{"formula": "GeSi3", "sg": "I-42d, No. 122", "xc": "PET-OMat-S (machine-learned potential)", "mean atomic volume [Å³ per atom]": 21.1}